{"formula": "Mg-doped (10-11)[1-210] symmetric tilt grain boundary in hcp Ru", "case": "with 1.52 solute atoms per square nanometre", "xc": "r2SCAN", "remark": "this method missed its lab check", "segregation energy at the most favorable segregation site, referenced to the lowest-energy bulk Ru site (negative means segregation is favorable) [eV]": -0.31}